Calculated properties

[r2SCAN+U] orthorhombic CrMo2BO6 (space group No. 62): largest atomic moment = 2.35 μB, magnetisation = 0.00 T, lead of parallel spins over the best other order = -118 meV per magnetic atom
[r2SCAN+rVV10] cubic Si3As2S3 (space group No. 225): formation energy = -0.40 eV per atom